First-principles data

hexagonal Zr₃In (P6₃/mmc, #194), neutral Zr antisite on the In site (Zr_In) (site 1 of 2), 32 atoms/cell / WC (remark: doubtful: the average over energy may be far from the value at the Fermi level itself, and can even change the other way) / density of states within about 0.4 eV of the Fermi energy 1.046 states/eV per atom
orthorhombic PtCuAl₆ (Pmmm, #47) / rSCAN / density of states within about 0.4 eV of the Fermi energy 0.305 states/eV per atom
L10 NiFe (P4/mmm), V substituting for Ni, 25% V / PBEsol+SOC (remark: doubtful) / density of states within about 0.4 eV of the Fermi energy 0.974 states/eV per atom / net spin magnetic moment per cell 9.497 μB / largest local magnetic moment (spin contribution) 2.321 μB / maximum absolute site-resolved orbital moment m_orb 0.053 μB
hexagonal Zr₃Nb₂Ge₃ (P6₃/mcm, #193), substitutional In impurity at the Ge site (In_Ge), 1 of 12 replaced / PBEsol / density of states within about 0.4 eV of the Fermi energy 0.581 states/eV per atom
tetragonal Mg₂AuAg (P4/mmm, #123), substitutional Cu impurity at the Mg site (Cu_Mg), 1 of 16 replaced / r2SCAN+SOC / density of states within about 0.4 eV of the Fermi energy 0.266 states/eV per atom
Ir5GaAl4 (P4/mmm), neutral Ga-on-Al antisite (site 2 of 2), 40-atom cell / r2SCAN / density of states within about 0.4 eV of the Fermi energy 0.362 states/eV per atom
ZrPtSe2Te2 (P-3m1), neutral Se vacancy, 24-atom cell / rVV10 / density of states within about 0.4 eV of the Fermi energy 0.469 states/eV per atom
tetragonal TaIr₃Al₂ (P4/mmm, #123), substitutional Ni impurity at the Al site (Ni_Al), 1 of 8 replaced / HISS / density of states within about 0.4 eV of the Fermi energy 0.266 states/eV per atom / degree of spin polarisation around EF -6.97 % / largest local magnetic moment (spin contribution) 1.364 μB